Q: What does HSE06+D3 give for rubidium hexafluorozirconate (Rb2ZrF6) (space group P-3m1, trigonal)?
A: The highest phonon at Γ with LO-TO splitting is 590 cm⁻¹.

In the lab, BN (F-43m) shows a zone-centre LO phonon of 1305 cm⁻¹ (cubic, zinc blende, 298 K, Raman scattering).
Task: estimate the HSE06+D3 result for c-boron nitride.
Answer: highest phonon at Γ with LO-TO splitting 1348 cm⁻¹ and LO phonon at Γ 1348 cm⁻¹

Measurements on CdS (P63mc) find a zone-centre LO phonon of 38 meV (approximate value).
Task: estimate the DFT (PBEsol) result for wurtzite cadmium(II) sulfide.
Answer: highest phonon at Γ with LO-TO splitting 295 cm⁻¹

Task: estimate the PBEsol, harmonic, on the crystal relaxed again in that result for zinc chromite (ZnCr2O4) (space group Fd-3m, cubic).
Answer: highest phonon at Γ with LO-TO splitting 668 cm⁻¹

Q: What does PBE0 give for Ba2CuTeO6 (space group C2/m, monoclinic)?
A: The highest phonon at Γ with LO-TO splitting is 750 cm⁻¹.

Task: estimate the AM05 result for 211 MAX phase Ta2AlC (remark: the same as without the splitting, since it is a metal in AM05).
Answer: highest phonon at Γ with LO-TO splitting 687 cm⁻¹

Q: What does r²SCAN+rVV10 give for Mg3Al2Si3O12 garnet?
A: The highest phonon at Γ with LO-TO splitting is 1072 cm⁻¹.

Task: estimate the PBE0 result for InTe (space group Fm-3m) (remark: the same as without the splitting, since it is a metal in PBE0).
Answer: highest phonon at Γ with LO-TO splitting 79.5 cm⁻¹

Experimentally, NaCl (Fm-3m) has a zone-centre LO phonon of 270 cm⁻¹.
Task: estimate the r²SCAN+rVV10 result for rock-salt NaCl.
Answer: highest phonon at Γ with LO-TO splitting 269 cm⁻¹ and LO phonon at Γ 269 cm⁻¹

Task: estimate the vdW-DF3-opt2 result for schafarzikite (FeSb2O4) (remark: the same as without the splitting, since it is a metal in vdW-DF3-opt2).
Answer: highest phonon at Γ with LO-TO splitting 629 cm⁻¹

Task: estimate the revPBE+D3 result for perovskite YTiO3 (space group Pnma, orthorhombic) (remark: the same as without the splitting, since it is a metal in revPBE+D3).
Answer: highest phonon at Γ with LO-TO splitting 536 cm⁻¹

Experiment gives ZnO (P63mc) a zone-centre LO phonon of 575 cm⁻¹ (A1, approximate, 0.2-0.8 at.% Mn-implanted, annealed at 700 °C, Raman scattering).
Q: What does DFT-LDA give for zincite (zinc(II) oxide)?
A: The highest phonon at Γ with LO-TO splitting is 559 cm⁻¹.